formula & symmetry & method & result \\
\hline
Ag$_3$SeAt & P2$_1$ & r2SCAN+rVV10 & Ag 4d PDOS per atom integrated over occupied states 9.9; occupied Ag 4d band center relative to the valence band maximum -3.93 eV; Se 4p PDOS per atom integrated over occupied states 4.8; occupied Se 4p band center relative to the valence band maximum -3.04 eV; At 6p PDOS per atom integrated over occupied states 5.4; occupied At 6p band center relative to the valence band maximum -2.75 eV \\
C$_{12}$H$_{12}$CuN$_2$O$_6$ & Cc & r2SCAN+rVV10 & V/N 9.7 A^3/atom \\
TlBa$_2$LaCu$_2$O$_7$ & Pmm2 & r²SCAN & NN Cu–O separation 1.96 angstrom; NN Tl–O separation 2.11 angstrom; NN La–O separation 2.52 angstrom; NN Ba–O separation 2.62 angstrom \\
YAuIn2 & Cmcm & r²SCAN & average Bader charge of Y 1.64 e; average Bader charge of Au -1.44 e; average Bader charge of In -0.10 e \\
Tl$_5$SeBr$_2$F & Cmc2$_1$ & r2SCAN+rVV10 & Tl 6s PDOS per atom integrated over occupied states 1.8; occupied Tl 6s band center relative to the valence band maximum -4.54 eV; Tl 6p PDOS per atom integrated over occupied states 0.8; occupied Tl 6p band center relative to the valence band maximum -3.15 eV; Se 4p PDOS per atom integrated over occupied states 4.5; occupied Se 4p band center relative to the valence band maximum -1.58 eV \\
K$_3$PrDy$_2$O$_6$ & C2/m & r²SCAN & energy offset between the first and second valence bands 0.00 eV \\
LiScHfS4 & Imma & r²SCAN & electron m* (∥ a) 0.35 m0; electron effective mass m$_e$* along the b direction 0.56 m0; electron effective mass along c 0.82 m0 \\
ZrNb$_2$Al & P4/mmm & r²SCAN & reflectivity for light of wavelength 450 nm 58 %; reflectivity for light of wavelength 550 nm 57 %; reflectivity for light of wavelength 633 nm 59 %; reflectivity for light of wavelength 650 nm 60 % \\
CsGeF$_5$ & Imma & r²SCAN & electron effective mass m* 0.70 m0 \\
CePaN2Se & I4mm & HSE06 & calculated lowest direct bandgap 1.54 eV \\
Sr(BF$_4$)$_3$ & P6$_3$/m & r²SCAN & net magnetic moment μ 0.06 μB/atom \\
LaMg$_5$Ga$_3$ & Cmcm & r²SCAN & average Bader charge of La 1.50 e; average Bader charge of Mg 1.42 e; average Bader charge of Ga -2.86 e \\
Ba2Pd3ZnSb4 & P-4m2 & r2SCAN+rVV10 & ħω_p (intraband, unscreened) 3.68 eV; minimum unscreened plasma energy over polarizations 2.24 eV; lowest plasmon energy 12.01 eV; LSPR quality factor −ε′/ε″ (λ = 633 nm) 0.01; total solar absorptance of an opaque surface 47 %; daylight transmission at 10 nm thickness 45 % \\
HfZr$_2$Se$_6$ & P-3m1 & r2SCAN+rVV10 & energy above hull (E$_{hull}$) 1 meV/atom; crystal binding energy relative to isolated atoms 5.43 eV per atom; crystal density 6.04 g cm⁻³; spin-orbit-corrected formation energy per atom -1.560 eV per atom \\
Ba$_2$NpTiO$_6$ & Fm-3m & HSE06 & calculated band-gap energy 2.80 eV \\
Bi$_3$ScMo$_2$O$_{12}$ & C2/c & r²SCAN & energy offset between the first and second valence bands 0.00 eV \\